{"compound": "Si–Ge hydrolysis (cluster: SiH2(OH)-Ge(SiH3)3, model for: SiGe, reagent and solvent: water)", "system": "microsolvated by 3 additional waters, in pure water, associative channel", "method": "ωB97M-V/SMD//B3LYP-D4", "remark": "this method missed its lab check; ωB97M-V's barriers for Ge and SiGe are far above those from measured etch rates", "ΔE‡_elec(gas) contribution to ΔG‡ (25 °C) [kJ mol⁻¹]": 93.2, "continuum solvation contribution to the Gibbs energy of activation at 25 °C [kJ mol⁻¹]": -75.3, "ΔZPE term of the free-energy barrier ΔG‡ at 25 °C [kJ mol⁻¹]": -2.2, "thermal correction to ΔH‡ at 25 °C (ZPE not included) [kJ mol⁻¹]": -0.3, "ΔG‡ − ΔH‡ at 25 °C (entropic term, −TΔS‡) [kJ mol⁻¹]": 39.8}
{"compound": "gaseous Al(PH3)", "system": "name: (phosphine)aluminium", "method": "ωB97M-V without VV10//ωB97X-D3(BJ)", "remark": "not checked against measurements", "mean static electronic polarizability volume α′ [Å³]": 15.3}
{"compound": "the reaction CCHCH(O)CH2CC* + O* → CCCH2CH(O)CC* + OH* on W(110)", "method": "harmonic transition-state theory on RPBE//rev-vdW-DF2", "log10 k_fwd (s⁻¹ per site, unit coverages) at 200 °C": -5.7, "log10 k_fwd (s⁻¹ per site, unit coverages) at 300 °C": -2.3, "log10 k_fwd (s⁻¹ per site, unit coverages) at 400 °C": 0.1, "log10 of the backward rate constant in site⁻¹ s⁻¹ at 300 °C and unit coverages": 7.5}
{"compound": "amorphous indium gallium zinc oxide with an atomic ratio of In:Ga:Zn = 1:2:1", "system": "O atom (bonded to 1 In, 1 Ga and 2 Zn; 3.39 Å from the defect) at an O vacancy holding two H (charge 0; as two H on metals; the missing O was bonded to 1 In, 2 Ga and 1 Zn; nearest metals Zn at 1.9 Å, Ga at 2.0 Å, In at 2.2 Å, Ga at 3.0 Å and Ga at 3.2 Å)", "method": "LAK on r²SCAN geometries", "remark": "such values missed their lab check; a learned potential made the glass; includes a lasting rearrangement of the glass", "¹⁷O quadrupolar coupling constant C_Q [MHz]": 3.27}